[GGA-PBE] CoMnAs (space group P-62m, no. 189): calculated density = 8.119 g/cm^3, average nearest-neighbor distance = 2.386 Å, lattice constant a = 6.109 Å, cell parameter along the c axis = 3.584 Å, average distance between As and its 9 nearest neighbours = 2.464 Å